Simulation summary

| Crystal | Space group | Functional | Remark | Energy relative to the composition-weighted average of BaAgF6 and BaCuF6 in their C2/m forms [meV atom⁻¹] |
|---|---|---|---|---|
| AgBa2CuF12 | C2/m | DFT (LDA) | doubtful: it includes the strain energy of another functional's geometry | 0.252 |